DFT results

periclase (MgO), Ga on the Mg site, 3.7% Ga-doped / DFT-PBEsol (remark: doubtful) / total spin moment per cell: 0.926 Bohr magnetons / largest atomic spin magnetic moment: 0.199 Bohr magnetons
K3TcC4N4O2 (P-1), neutral K vacancy (6-fold site), calculated in a cell of 28 atoms / DFT (r2SCAN) / total spin moment per cell: 1 Bohr magnetons / largest atomic spin magnetic moment: 0.283 Bohr magnetons
In6Se5S (P3m1), Cl on the S site, on 1 of 4 sublattice sites / rVV10 (remark: doubtful) / total spin moment per cell: 0.333 Bohr magnetons / largest atomic spin magnetic moment: 0.031 Bohr magnetons
KMg4Sb3 (P4/mmm), Ag on the Mg site, on 1 of 16 sublattice sites / r²SCAN+D4 (remark: doubtful) / total spin moment per cell: 0.250 Bohr magnetons / largest atomic spin magnetic moment: 0.059 Bohr magnetons
RbCrC2O6 (R-3), neutral C vacancy, 40-atom cell / DFT-PBEsol / total spin moment per cell: 8 Bohr magnetons / largest atomic spin magnetic moment: 2.516 Bohr magnetons
L12 TiCo3 (Pm-3m), Ir substituting for Co, 1 in 24 / DFT (r2SCAN) (remark: doubtful: the k-mesh, or the interpolation on it, may be too coarse) / total spin moment per cell: 23.12 Bohr magnetons
M-YTaO4 (C2/c), C substituting for O (3-fold site), 3.12% C / r²SCAN+rVV10 / total spin moment per cell: 2 Bohr magnetons / largest atomic spin magnetic moment: 1.027 Bohr magnetons
CsKPdH4 (I-4m2), neutral H interstitial, 56-atom cell / DFT-PBEsol / total spin moment per cell: 1 Bohr magnetons / largest atomic spin magnetic moment: 0.166 Bohr magnetons
delafossite CuGaO2 (R-3m), Te substituting for Cu, 14.3% Te / SCAN+rVV10 / total spin moment per cell: 1 Bohr magnetons / largest atomic spin magnetic moment: 0.201 Bohr magnetons
zircon-type ScAsO4 (I4_1/amd), neutral As vacancy, calculated in a cell of 36 atoms / WC / total spin moment per cell: 1 Bohr magnetons / largest atomic spin magnetic moment: 0.436 Bohr magnetons
Cs2K2ZnSb2 (R-3m), Ge on the Sb site, on 1 of 8 sublattice sites / DFT-PBEsol / total spin moment per cell: 1 Bohr magnetons / largest atomic spin magnetic moment: 0.199 Bohr magnetons
β-PbO2, Lu on the Pb site, 25% Lu-doped / r²SCAN+rVV10 / total spin moment per cell: 0.998 Bohr magnetons / largest atomic spin magnetic moment: 0.200 Bohr magnetons
Ba2LuBiO6 (C2/m), Si on the Bi site, on 1 of 4 sublattice sites / r²SCAN+D3(BJ) / total spin moment per cell: 1 Bohr magnetons / largest atomic spin magnetic moment: 0.203 Bohr magnetons
Cs2NaYCl6 (Fm-3m), neutral H interstitial, calculated in a cell of 30 atoms / DFT (r2SCAN) / total spin moment per cell: 1 Bohr magnetons / largest atomic spin magnetic moment: 0.371 Bohr magnetons
double perovskite Sr2AlTaO6 (Fm-3m), Zn substituting for Al, 1 in 4 / hybrid DFT (HSE06) (remark: doubtful) / total spin moment per cell: 1 Bohr magnetons
Na2PdH4 (I4/mmm), neutral Na vacancy, calculated in a cell of 28 atoms / DFT (r2SCAN) / total spin moment per cell: 1 Bohr magnetons / largest atomic spin magnetic moment: 0.117 Bohr magnetons
ordered InSe0.5S0.5 (P-3m1), neutral In vacancy (next to 1 In and 3 Se), calculated in a cell of 32 atoms / r²SCAN+D3(BJ) / total spin moment per cell: 1 Bohr magnetons / largest atomic spin magnetic moment: 0.197 Bohr magnetons
rutile NiF2 (P4_2/mnm), Cl on the F site, on 1 of 16 sublattice sites / DFT (r2SCAN) / total spin moment per cell: 0.000 Bohr magnetons / largest atomic spin magnetic moment: 1.751 Bohr magnetons
stannite Cu2CoGeS4, Cd on the Cu site, on 1 of 8 sublattice sites / WC (remark: not the ground state) / total spin moment per cell: 10.98 Bohr magnetons / largest atomic spin magnetic moment: 1.949 Bohr magnetons
Ca2LaFeO6 (R-3), Mn substituting for Fe, 1 in 4 / r²SCAN+rVV10 (remark: not the ground state; doubtful: the moment doesn't fit the electron count, so bands are partly filled on this k-mesh) / total spin moment per cell: 11.61 Bohr magnetons / largest atomic spin magnetic moment: 2.552 Bohr magnetons
Zn3SeTe2 (Pmm2), Bi on the Te site (site 2 of 3), on 1 of 8 sublattice sites / r²SCANh (remark: doubtful) / total spin moment per cell: 0.500 Bohr magnetons / largest atomic spin magnetic moment: 0.135 Bohr magnetons
Fr5CuO2Po (P4/mmm), Cl substituting for Po, 1 in 4 / HLE16 / total spin moment per cell: 1.028 Bohr magnetons / largest atomic spin magnetic moment: 0.015 Bohr magnetons
Na3PoF (Pm-3m), neutral F vacancy, 40-atom cell / r²SCAN+D4 (remark: doubtful: the moment doesn't fit the electron count, so bands are partly filled on this k-mesh) / total spin moment per cell: 0.750 Bohr magnetons / largest atomic spin magnetic moment: 0.011 Bohr magnetons
In8P6AsSb (Amm2), neutral In vacancy (next to 1 As, 2 P and 1 Sb), calculated in a cell of 32 atoms / DFT (r2SCAN) (remark: doubtful) / total spin moment per cell: 0.481 Bohr magnetons / largest atomic spin magnetic moment: 0.050 Bohr magnetons
K2LiNiF6 (Fm-3m), Rb substituting for K, 1 in 6 / hybrid DFT (HSE06) / total spin moment per cell: 3 Bohr magnetons / largest atomic spin magnetic moment: 0.865 Bohr magnetons
NiTeO4 (P-1), neutral interstitial O, calculated in a cell of 36 atoms / DFT-PBEsol (remark: doubtful: it relaxed to a cell whose proportions differ from the given one's by over 8%) / total spin moment per cell: 0.000 Bohr magnetons / largest atomic spin magnetic moment: 1.458 Bohr magnetons
BaPdCl4 (Pbcn), Ga on the Pd site, on 1 of 4 sublattice sites / rVV10 / total spin moment per cell: 1.003 Bohr magnetons / largest atomic spin magnetic moment: 0.633 Bohr magnetons
CrNi14Cu (P4/mmm), neutral Ni vacancy (site 5 of 5), 32-atom cell / hybrid DFT (HSE06) (remark: doubtful: the cells may be in different spin or electronic states, so their differences needn't come from the stated change) / total spin moment per cell: 30.55 Bohr magnetons / largest atomic spin magnetic moment: 3.378 Bohr magnetons
CoC4N6 (Pnnm), Fe on the Co site, on 1 of 4 sublattice sites / mBEEF / total spin moment per cell: 3 Bohr magnetons / largest atomic spin magnetic moment: 0.910 Bohr magnetons
AcCN2F (P2_1/m), neutral F vacancy, calculated in a cell of 40 atoms / TM / total spin moment per cell: 1 Bohr magnetons / largest atomic spin magnetic moment: 0.085 Bohr magnetons
InGaSeTe (R3m), neutral In vacancy (next to 1 Ga and 3 Te), calculated in a cell of 32 atoms / r²SCAN+D3(BJ) (remark: doubtful: the moment doesn't fit the electron count, so bands are partly filled on this k-mesh) / total spin moment per cell: 0.684 Bohr magnetons / largest atomic spin magnetic moment: 0.133 Bohr magnetons
CaMg5P4 (P-3m1), neutral P vacancy (next to 3 Ca and 4 Mg), calculated in a cell of 40 atoms / DFT (LDA) (remark: doubtful) / total spin moment per cell: 0.000 Bohr magnetons / largest atomic spin magnetic moment: 0.000 Bohr magnetons